Simulation summary

a-HfO<sub>2</sub> surface, F surface density 6.7 nm⁻², reaction Hf(HCOO)2* + F* + HCOOH(g) → Hf(HCOO)3* + HF(g) at a top Hf atom (originally bonded to 5 F and 1 O), surface unit cell of 1.19 nm² by r2SCAN+rVV10 (remark: not checked against measurements; a state may be metastable; one patch of a glass that a learned potential made; the surface is metastable, as it has a lower form) -> reaction energy of the ligand's uptake 0.06 eV
(100) face of β-ZrF<sub>4</sub>, reaction Zr(acac)* + F* + Hacac(g) → Zr(acac)2* + HF(g) at a top Zr atom (originally bonded to 6 F), surface unit cell of 1.54 nm² by RPBE//r2SCAN+rVV10 (remark: not checked against measurements; crowded by its periodic images) -> reaction energy of the ligand's uptake 1.22 eV
GaF<sub>3</sub> (amorphous), reaction Ga(hfac)* + F* + Hhfac(g) → Ga(hfac)2* + HF(g) at a top Ga atom (originally bonded to 5 F), surface unit cell of 1.39 nm² by rev-vdW-DF2//r2SCAN+rVV10 (remark: not checked against measurements; crowded by its periodic images; one site of one small amorphous model) -> reaction energy of the ligand's uptake 0.27 eV
fluorinated Y<sub>2</sub>O<sub>3</sub>(111) surface of the bixbyite phase at a F coverage of 3.1 nm⁻², reaction YCl* + F* + SiCl4(g) → YCl2* + SiFCl3(g) at a top Y atom (originally bonded to 3 O and 3 F), surface unit cell of 1.94 nm² by RPBE//r2SCAN+rVV10 (remark: not checked against measurements; a state may be metastable) -> reaction energy of the ligand's uptake -0.22 eV
(101) facet of anatase TiO<sub>2</sub>, fluorinated with 10.3 F per nm², reaction Ti(hfac)2* + F* + Hhfac(g) → Ti(hfac)3* + HF(g) at a top Ti atom (originally bonded to 4 O and 2 F), surface unit cell of 1.16 nm² by ωB97M-V//r2SCAN+rVV10 (remark: not checked against measurements; a state may be metastable; crowded by its periodic images; the last uptake includes an O atom's return to its site) -> reaction energy of the ligand's uptake 0.28 eV
LaF<sub>3</sub>(0001), reaction La* + F* + HI(g) → LaI* + HF(g) at a top La atom (originally bonded to 9 F), surface unit cell of 1.33 nm² by r2SCAN+rVV10 (remark: not checked against measurements) -> reaction energy of the ligand's uptake -0.15 eV
(11-20) facet of α-AlF<sub>3</sub>, reaction Al* + NH3(g) → Al(NH3)* at a top Al atom (originally bonded to 5 F), surface unit cell of 1.39 nm² by rev-vdW-DF2//r2SCAN+rVV10 (remark: not checked against measurements) -> reaction energy of the ligand's uptake -2.04 eV
HfF4(100), reaction Hf* + F* + SiI4(g) → HfI* + SiFI3(g) at a top Hf atom (originally bonded to 6 F), 1.52 nm² cell by HSE06-D3(BJ)//r2SCAN+rVV10 (remark: not checked against measurements) -> reaction energy of the ligand's uptake -0.15 eV
NiCl<sub>2</sub>(10-14), reaction Ni* + Cl* + HCOOH(g) → Ni(HCOO)* + HCl(g) at a top Ni atom (originally bonded to 5 Cl), surface unit cell of 1.44 nm² by rev-vdW-DF2//r2SCAN+rVV10 (remark: not checked against measurements) -> reaction energy of the ligand's uptake 0.49 eV
pristine monoclinic ZrO<sub>2</sub>(-111), reaction Zr(tfac)* + Htfac(g) → Zr(tfac)2* + H* (on O) (tfac = trifluoroacetylacetonate) at a top Zr atom (originally bonded to 6 O), surface unit cell of 1.33 nm² by HSE06-D3(BJ)//r2SCAN+rVV10 (remark: not checked against measurements; a state may be metastable; crowded by its periodic images) -> reaction energy of the ligand's uptake -1.98 eV
fivefold site of ScF<sub>3</sub>(100), reaction Sc(CH3)2* + F* + Al(CH3)3(g) → Sc(CH3)3* + AlF(CH3)2(g) at a top Sc atom (originally bonded to 5 F), surface unit cell of 1.62 nm² by RPBE//r2SCAN+rVV10 (remark: not checked against measurements) -> reaction energy of the ligand's uptake 0.86 eV
AlOF (amorphous), reaction Al* + F* + CH4(g) → Al(CH3)* + HF(g) at a top Al atom (originally bonded to 4 F and 2 O), reconstructed surface, 1.39 nm² cell by r2SCAN+rVV10 (remark: not checked against measurements; one site of one small amorphous model) -> reaction energy of the ligand's uptake 2.20 eV
β-ZrF4(-111), reaction Zr(OCH3)* + F* + CH3OH(g) → Zr(OCH3)2* + HF(g) at a top Zr atom (originally bonded to 6 F), 1.80 nm² cell by ωB97M-V//r2SCAN+rVV10 (remark: not checked against measurements) -> reaction energy of the ligand's uptake 0.28 eV
fluorine-passivated α-Al<sub>2</sub>O<sub>3</sub>(0001) with 15.3 fluorine atoms per nm², reaction AlBr* + F* + SiBr4(g) → AlBr2* + SiFBr3(g) at a top Al atom (originally bonded to 3 O and 3 F), surface unit cell of 1.37 nm² by r2SCAN+rVV10 (remark: not checked against measurements; a state may be metastable) -> reaction energy of the ligand's uptake 1.26 eV
InF<sub>3</sub>(01-12), reaction InBr2* + F* + HBr(g) → InBr3* + HF(g) at a top In atom (originally bonded to 6 F), surface unit cell of 1.17 nm² by RPBE//r2SCAN+rVV10 (remark: not checked against measurements; a state may be metastable) -> reaction energy of the ligand's uptake 0.18 eV
bare bixbyite In2O3(111), reaction In(CF3COO)* + CF3COOH(g) → In(CF3COO)2* + H* (on O) at a top In atom (originally bonded to 5 O), 1.78 nm² cell by HSE06-D3(BJ)//r2SCAN+rVV10 (remark: not checked against measurements; a state may be metastable) -> reaction energy of the ligand's uptake -1.06 eV
Cu(111) with an adatom, reaction Cu(acac)* + Hacac(g) → Cu(acac)2* + 0.5 H2(g) at the added Cu atom (originally bonded to 3 Cu), surface unit cell of 1.37 nm² by rev-vdW-DF2//r2SCAN+rVV10 (remark: not checked against measurements; crowded by its periodic images) -> reaction energy of the ligand's uptake -0.22 eV
F-terminated β-Ga<sub>2</sub>O<sub>3</sub>(010) (11.6 F/nm²), reaction Ga* + F* + CH3SH(g) → Ga(SCH3)* + HF(g) at a top Ga atom (originally bonded to 3 F and 2 O), surface unit cell of 1.37 nm² by rev-vdW-DF2//r2SCAN+rVV10 (remark: not checked against measurements; the surface is metastable, as it has a lower form) -> reaction energy of the ligand's uptake -0.95 eV
ZnF<sub>2</sub>(110) with an extra ZnF<sub>2</sub> formula unit, reaction Zn* + F* + CH4(g) → Zn(CH3)* + HF(g) at the added Zn atom (originally bonded to 5 F), surface unit cell of 1.65 nm² by HSE06-D3(BJ)//r2SCAN+rVV10 (remark: not checked against measurements) -> reaction energy of the ligand's uptake 1.10 eV